First-principles data

According to HSE06 on r²SCAN+rVV10 geometries, Hf₀.₅Zr₀.₅O₂ (polar orthorhombic Pca2₁) doped with Y on 6.25% of the cation sublattice and charge-balanced by vacancies on 1.56% of O sites ((001) film at +2% biaxial strain, one quasi-random Hf15Zr15Y2O63 cell, uniform polarization reversal with the polar and spacer layers swapping roles) (remark: not checked against measurements; the path passes a structure below both polar states; probably an upper bound; may be too low, as this method's own top may lie elsewhere) has a polarization switching barrier of 7.2 meV per formula unit. According to rev-vdW-DF2, CCHCH(O)CHCCC adsorbed on the Ru (101̄1) facet (remark: this method missed its lab check) has an energy of formation from CH₄(g), H₂O(g) and H₂(g) of 6.80 eV. According to r²SCAN+rVV10, benzene adsorbed on hydroxylated anatase TiO2(001), with 4.7 terminal OH per nm² (coverage 0.78 per nm², intact) (remark: the real surface's reconstruction is left out) has a d_min(C_ads···Ti_surf), nonbonded of 3.45 Å. According to RPBE on r²SCAN geometries, the point defect Coᵢ in NbC in #225 (remark: not checked against measurements; the ideal crystal is unstable in this method) has an E_sol(Co) vs. bulk Co of 3.72 eV. At the HSE06 on r²SCAN geometries level, an O atom (bonded to 2 In, 1 Ga and 1 Zn; 3.44 Å from the defect) at interstitial H (charge +1; as a hydroxyl; nearest metals Ga at 2.3 Å, Zn at 2.6 Å, In at 2.8 Å, In at 2.9 Å and In at 3.0 Å) in glassy InGaZnO₄ (remark: such values missed their lab check; a learned potential made the glass; includes a lasting rearrangement of the glass; the sign means little, as η is near 1) shows a nuclear quadrupole coupling constant C_Q of ¹⁷O of 3.29 MHz. At the binary-encounter-Bethe (BEB) theory on Hartree-Fock orbitals with an ωB97M-V threshold level, gaseous ZnMe(dmp) (name: (3-dimethylaminopropyl)(methyl)zinc) (remark: not checked against measurements) shows a total electron impact ionisation cross-section at 70 eV of 21.0 Å², a total electron impact ionisation cross-section at 100 eV of 20.6 Å², a total electron impact ionisation cross-section at 200 eV of 16.8 Å², a total electron impact ionisation cross-section at 500 eV of 10.2 Å² and a total electron impact ionisation cross-section at 1000 eV of 6.30 Å². According to transition-state theory on r²SCAN+rVV10 (no better than guessing on published processes), the initial uptake of (1,3-cyclohexadiene)(p-cymene)ruthenium with no inhibitor on clean Ru(0001) versus NH₂/NH₃-terminated AlN(0001) (3:1 ratio, all topmost Al atoms capped) (precursor at 10 Pa) (remark: this method missed its lab check on sticking probabilities; first steps on ideal surfaces, not a film's selectivity; the limits are for a further step that takes 1 s or no time; this approach missed its lab check on selectivity; uptake on AlN is rough; uptake on Ru(0001) may be too high) has a lower limit of log10 of the uptake-rate ratio Ru(0001)/AlN at 150 °C of 21.8, a lower limit of log10 of the uptake-rate ratio Ru(0001)/AlN at 250 °C of 18.8, a lower limit of log10 of the uptake-rate ratio Ru(0001)/AlN at 350 °C of 16.7, an upper limit of log10 of the uptake rate on Ru(0001) over that on AlN at 150 °C of 25.8, an upper limit of log10 of the uptake rate on Ru(0001) over that on AlN at 250 °C of 24.6 and an upper limit of log10 of the uptake rate on Ru(0001) over that on AlN at 350 °C of 23.3. At the HISS level, interstitial hydrogen in amorphous indium gallium oxide (In:Ga = 2:1) (180-atom sample no. 5, Fermi level at the conduction band minimum, against ½H2) (remark: a learned potential made the glass; the activation energy is too high, to judge by measurements; the highest saddle's energy is only estimated) shows a sum of the lowest formation energy and the long-range migration barrier, charge +1 of 0.26 eV. According to r²SCAN+rVV10, CoCp2 adsorbed on bare monoclinic HfO2(-111) (coverage 0.76 per nm², intact) has a shortest C(adsorbate)-Hf(surface) bond length of 2.97 Å, a largest Co-C bond length change, adsorbed minus free molecule of -0.067 Å and a largest change in C-C bond length on adsorption of 0.027 Å. According to ωB97M-V/C-PCM//B3LYP-D4, the aqueous cleavage of the Si-Si bond of SiH3-SiH3 (a cluster model of silicon) by H2F3⁻ (3 further explicit waters, etchant at 1 mol/L, associative path) (remark: this method missed its lab check; the change with temperature is unreliable) has a lg(k/s⁻¹) per bond from Eyring theory at 80 °C and c(etchant) = 1 mol/L of -3.0. At the DD-RSH-CAM level, the point defect Ni_W in tungstenite (WS₂) in #194 (remark: less sure for a partly filled d or f shell; a lower state may be missing; this method missed its lab check) shows an E(0/−1) - E_VBM of 0.44 eV, an E_CBM - E(0/−1) of 1.18 eV, an E(−1/−2) - E_VBM of 1.19 eV and an E_CBM - E(−1/−2) of 0.43 eV. At the PBE0-D3(BJ) level, gaseous TiF3 shows a central-atom-to-ligand Ti-F distance of 1.770 Å, an intrinsic atomic orbital charge on the central Ti of 1.55 e and a central-atom Ti charge from Bader charge analysis of 2.05 e. According to CCSD(T)//ωB97X-D3(BJ), gaseous GeMe(OH)2 (name: dihydroxo(methyl)germanium) (remark: not checked against measurements) has a vertical ionization energy of 8.08 eV, an adiabatic ionisation potential (AIP) of 6.91 eV, a vertical EA of 1.17 eV, an adiabatic electron affinity EA_ad of 1.89 eV and an anion VDE of 2.57 eV. At the ωB97M-V//ωB97X-D3(BJ) level, the gas-phase dissociation ReO(OMe)⁻ → ReO + OCH3⁻ (remark: not checked against measurements; a ground state's spin is unsure; lacks the spin-orbit correction) shows a dissociation energy D_0 of 4.66 eV. At the RPBE level, Mn diffusion along the Σ9 (221)[1-10] symmetric tilt grain boundary in fcc Cu (remark: the same calculation in r2SCAN missed its lab check; may depend on the cell's width) shows an activation energy in the easiest direction minus the bulk value of -0.80 eV and an activation energy in the easiest direction minus the bulk value, plus the segregation energy of -0.83 eV. At the PBE0-D3(BJ)//ωB97X-D3(BJ) level, the gas-phase dissociation GaMe2I → GaMeI + CH3 (remark: not checked against measurements) shows an energy required to break the bond at T = 0 K of 3.03 eV. At the B3LYP-D4/C-PCM level, the third transition state in the aqueous cleavage of the Ge-Si bond of Ge(SiH3)(OH)2-SiH3 (a cluster model of SiGe) by OH⁻ (3 further explicit waters, etchant at 1 mol/L, associative path; at this point: H transfer) shows an interatomic distance r(Ge-Si) for the bond to the departing group of 4.096 Å and a magnitude of the imaginary vibrational frequency of 1178 1/cm. According to harmonic transition-state theory on optB88-vdW//rev-vdW-DF2, the surface reaction CH₂C(O)CHC(CH₂)O* + O* ⟶ CH₂C(O)CHC(CH)O* + OH* on the Rh(111) slab (remark: the same calculation in rev-vdW-DF2 missed its lab check on barriers) has a log10 of the forward rate coefficient in s⁻¹ per surface site at 200 °C, for unit coverages of the reactants of -3.9, a log10 of the forward rate coefficient in s⁻¹ per surface site at 300 °C, for unit coverages of the reactants of -1.0, a log10 of the forward rate coefficient in s⁻¹ per surface site at 400 °C, for unit coverages of the reactants of 1.2 and a log10 of the reverse rate constant in s⁻¹ at 300 °C, per site at unit coverages of 5.1. At the TASK on r²SCAN geometries level, 3C-SiC (F-43m) with In on 1.56% of the C sites (7.6×10²⁰ cm⁻³) (periodic array of neutral dopants, at the undoped r2SCAN lattice, no spin-orbit coupling) (remark: not checked against measurements) shows a computed mean energy of the lowest minority-spin impurity band in the gap (above the valence band edge) of 1.55 eV, a computed bottom of the lowest minority-spin impurity band in the gap (above the valence band edge) of 1.40 eV, a computed top of the lowest minority-spin impurity band in the gap (above the valence band edge) of 1.93 eV, an occupation of the lowest in-gap minority-spin impurity band of 98 %, a share on In of the lowest minority-spin impurity band in the gap of 31 % and a lowest minority-spin in-gap IB weight on In's neighbors of 26 %. At the LAK on r²SCAN geometries level, an O atom (bonded to 1 In and 3 Zn; 3.46 Å from the defect) at an O vacancy (charge +2; the missing O was bonded to 3 In and 1 Zn; nearest metals Zn at 2.1 Å, In at 2.4 Å, In at 2.6 Å, In at 2.7 Å and Zn at 2.8 Å) in indium zinc oxide (amorphous, 1 In per 1 Zn) (remark: such values missed their lab check; a learned potential made the glass) shows a nuclear quadrupole coupling constant C_Q of ¹⁷O of -1.49 MHz. According to CCSD(T)//ωB97X-D3(BJ), the gas-phase dissociative ionization e⁻ + SnFBr → SnBr⁺ + F + 2 e⁻ (remark: not checked against measurements) has a thermochemical threshold at 0 K of 12.15 eV. At the harmonic transition-state theory on RPBE//rev-vdW-DF2 level, the TiH(NH₂)* fragmentation step giving TiH* + NH₂* on a TiN(100) slab with an N/Ti mixed termination shows a log10(k_1/s⁻¹), forward step, T = 200 °C of -8.8, a log10(k_1/s⁻¹), forward step, T = 300 °C of -5.1, a log10(k_1/s⁻¹), forward step, T = 400 °C of -2.4 and a log10 of the reverse rate constant in s⁻¹ at 300 °C, per site at unit coverages of 9.3. According to r²SCAN, Mg/Ti co-substituted wurtzite GaN with cation-site fractions of 8.33% Mg and 8.33% Ti ((0001) film at +2% biaxial strain, one quasi-random Ga40Mg4Ti4N48 cell, single domain) (remark: not checked against measurements) has a second-order elastic constant C11 of 299 GPa, a second-order elastic constant C12 of 105 GPa, a second-order elastic constant C13 of 94 GPa, a second-order elastic constant C33 of 298 GPa and a second-order elastic constant C44 of 92 GPa. At the DFT-LDA level, Gd-doped layered hexagonal Al₀.₇₅Sc₀.₂₅N (4.17% of cation sites, layers held flat) (stress-free, one quasi-random Al34Sc12Gd2N48 cell) (remark: not checked against measurements) shows a relative energy (wurtzite phase = 0) of 94.8 meV per formula unit. According to ωB97M-V//r²SCAN+rVV10, the reaction GeH2(g) + H* → GeH3* (insertion in a surface bond) at a surface Si atom that is rebonded to a step on Si(001)-(2×1)-H surface with SB steps (rebonded) (4.73 nm² cell) (remark: not checked against measurements) has an activation energy from the adsorbed state of 0.45 eV, a saddle-point energy relative to the separated reactants of -0.44 eV and an energy barrier of the reverse step of 1.56 eV. According to DD-PBE0, V_O defect in amorphous In-Ga-Zn oxide, In/Ga/Zn = 3/2/1 (remark: a learned potential made the glass; may be too deep; leaves out levels buried in the valence band; some of its traps are shallow in r2SCAN, and may ionise in a larger cell) has an inter-site standard deviation of the occupied defect-state Kohn-Sham eigenvalue, charge 0 of 0.42 eV. According to r²SCAN with semicore states, an O atom (bonded to 1 Ga and 3 Zn at 1.85 to 2.06 Å) in gallium zinc oxide (amorphous, 1 Ga per 2 Zn) (defect-free, quenched sample 2) (remark: such values missed their lab check; a learned potential made the glass) has a nuclear quadrupole coupling constant C_Q of ¹⁷O of -3.74 MHz. According to B2GP-PLYP-D3(BJ)//ωB97X-D3(BJ), the gas-phase dissociation ZnH(SMe) → Zn(SMe) + H (remark: not checked against measurements) has an energy required to break the bond at T = 0 K of 3.20 eV. According to optB88-vdW//rev-vdW-DF2, the surface step AlH₂(N(CH₃)₃)* → AlH₂* + N(CH₃)₃* on the Al/Co-terminated CoAl(110) surface (remark: this method puts whole depositions too far uphill) has a reaction energy E_rxn, non-interacting separate adsorbates of 0.15 eV. At the ωB97X-D3(BJ) level, the gas-phase formation of InHCl₂ and BH₂Cl from InCl₃ and BH₃ via ligand exchange shows a length of the reacting In–Cl bond in the first reactant of 2.28 Å, a Mayer bond order of the reacting In-Cl bond in the first reactant of 1.06, an In Hirshfeld charge (first reactant) of 0.67 e, a length of the reacting B–H bond in the second reactant of 1.20 Å, a B–H Mayer bond order in the second reactant (reacting bond) of 0.98 and a boron partial charge in reactant 2 (Hirshfeld scheme) of 0.18 e. According to r²SCAN+rVV10, a bilayer of H-MoSTe (S-Mo-Te from the bottom) on MoSe2 with its upper layer shifted 7/12 of the cell's long diagonal from AbA AcA stacking (sites lettered from the bottom, anions in capitals, strained to a common lattice, AbA BaB is at 1/3) (remark: not checked against measurements) has an energy relative to AbA BaB stacking of 15.47 meV per unit cell, an interlayer gap Δz between the interfacial atomic planes of 3.211 Å and a change in electrostatic potential from the bottom vacuum to the top vacuum of 1421.5 mV. At the detailed balance with unit sticking on RPBE//rev-vdW-DF2 level, CH2CO adsorbed on Si-terminated MnP-type RhSi(011) (axes b < a < c) (remark: the same calculation in rev-vdW-DF2 missed its lab check on binding energies) shows a log10 k_des(200 °C) in s⁻¹ of 9.8, a log10 k_des(300 °C) in s⁻¹ of 11.2 and a log10 k_des(400 °C) in s⁻¹ of 12.2.